monoclinic Bi₂Pd₃O₈ [C2/m, no. 12]; hybrid DFT (HSE06); computed band gap: 1.2 eV